Simulation summary

HSE06 ΔSCF on r²SCAN geometries gives a Ga atom (neighbours O at 1.84, 1.85 and 1.89 Å; H at 1.53 Å; nearest metal In at 3.00 Å; 1.53 Å from the defect) at interstitial H (charge -1; as H on metal; nearest metals Ga at 1.5 Å, In at 2.3 Å, Ga at 3.4 Å, Ga at 3.7 Å and Zn at 3.8 Å) in amorphous In-Ga-Zn oxide (In:Ga:Zn = 3:2:1) (remark: not checked against measurements; a learned potential made the glass; usually not the lowest form at this charge; includes a lasting rearrangement of the glass; without the cell's charged background, about 0.2 eV higher per unit of positive charge) a core-level Ga 2p binding-energy shift (relative to its element's mean in the defect-free film) of 0.06 eV.

r²SCAN ΔSCF on HSE06 geometries gives a Ga atom (bonded to 1 O at 1.93 Å and 3 N at 1.94 to 1.95 Å; bonded to the added O; 1.6 Å into the Al0.25Ga0.75N from the interface at the N face (000-1) of Al0.25Ga0.75N) at an N dangling bond (backed by three Ga) with O in place of the N (charge 0; 1.2 Å into the Al0.25Ga0.75N from the interface at the N face (000-1) of Al0.25Ga0.75N) in a stack of Al2O3 on Al0.25Ga0.75N(0001) (remark: atoms' shifts narrowly missed their lab check; one small model of the interface; the glass has partly ordered) a core-level Ga 2p binding-energy shift (relative to the same atom without the defect) of 0.18 eV.

PBEsol ΔSCF on HSE06 geometries predicts that a Ga atom (bonded to 3 N at 1.92 to 1.94 Å and 1 O at 2.01 Å; bonded to the added O; 0.8 Å into the GaN from the interface at the Ga face (0001) of GaN) at a Ga dangling bond (backed by three N) with added OH (charge 0; 0.4 Å into the amorphous SiO2 from the interface at the Ga face (0001) of GaN) in a stack of SiO$_{2}$ on polar GaN surfaces (remark: atoms' shifts narrowly missed their lab check; one small model of the interface) has a core-level Ga 2p binding-energy shift (relative to the mean line inside the GaN without the defect) of 0.43 eV, an initial-state part of the Ga 2p shift (relative to the mean line inside the GaN without the defect) of 0.18 eV and a final-state (screening) part of the Ga 2p shift (relative to the mean line inside the GaN without the defect) of 0.25 eV.

r²SCAN ΔSCF on HSE06 geometries predicts that a Ga atom (bonded to 1 H at 1.75 Å and 3 O at 1.79 to 1.83 Å; bonded to the added H; 0.5 Å into the β-Ga2O3 from the interface) at an O vacancy with added 2 H (charge +2; 2.4 Å into the β-Ga2O3 from the interface) in a stack of amorphous Al$_{2}$O$_{3}$ film on a β-Ga$_{2}$O$_{3}$($\bar{2}$01) substrate (remark: atoms' shifts narrowly missed their lab check; one small model of the interface; the glass has partly ordered) has a core-level Ga 2p binding-energy shift (relative to the same atom without the defect) of 0.97 eV.

r²SCAN ΔSCF on HSE06 geometries gives a Ga atom (bonded to 3 N at 1.96 to 1.98 Å; 1.9 Å from the defect's centre; 5.8 Å into the Al0.25Ga0.75N from the interface at the metal face (0001) of Al0.25Ga0.75N) at an N vacancy (charge +1; 5.8 Å into the Al0.25Ga0.75N from the interface at the N face (000-1) of Al0.25Ga0.75N) in a stack of Si$_{3}$N$_{4}$ on polar Al$_{0.25}$Ga$_{0.75}$N surfaces (remark: atoms' shifts narrowly missed their lab check; one small model of the interface) a core-level Ga 2p binding-energy shift (relative to the mean line inside the Al0.25Ga0.75N without the defect) of 0.27 eV.

r²SCAN ΔSCF predicts that a Ga atom (neighbours O at 1.80, 1.84, 1.84 and 1.94 Å; nearest metal Ga at 3.29 Å; 2.43 Å from the defect) at interstitial H (charge +1; as a hydroxyl; nearest metals Ga at 2.4 Å, In at 2.6 Å, In at 2.7 Å, In at 3.4 Å and In at 3.6 Å) in a-In-Ga-O (cation ratio In:Ga = 3:1) (remark: not checked against measurements; a learned potential made the glass; without the cell's charged background, about 0.2 eV higher per unit of positive charge) has a core-level Ga 2p binding-energy shift (relative to its element's mean in the defect-free film) of 0.72 eV.

LAK ΔSCF on r²SCAN geometries gives a Ga atom (with a share of the trapped electrons; neighbours O at 1.90, 1.90 and 1.96 Å; nearest metal Ga at 2.64 Å; 1.52 Å from the defect) at an O vacancy (charge 0; the missing O was bonded to 3 Ga; nearest metals Ga at 1.5 Å, Ga at 1.8 Å, Ga at 2.4 Å, Zn at 3.2 Å and Ga at 3.5 Å) in a-Ga-Zn-O (cation ratio Ga:Zn = 5:1) (remark: not checked against measurements; a learned potential made the glass) a core-level Ga 2p binding-energy shift (relative to its element's mean in the defect-free film) of -0.26 eV.

r²SCAN ΔSCF gives a Ga atom (neighbours O at 1.95, 2.00, 2.09, 2.32 and 2.34 Å; H at 1.55 Å; nearest metal Ga at 3.07 Å; 1.55 Å from the defect) at interstitial H (charge -1; as H on metal; nearest metals Ga at 1.6 Å, Ga at 2.8 Å, Ga at 2.9 Å, Ga at 3.0 Å and Ga at 3.2 Å) in a-Ga$_{2}$O$_{3}$ (remark: not checked against measurements; a learned potential made the glass; usually not the lowest form at this charge; without the cell's charged background, about 0.2 eV higher per unit of positive charge) a core-level Ga 2p binding-energy shift (relative to its element's mean in the defect-free film) of -0.11 eV.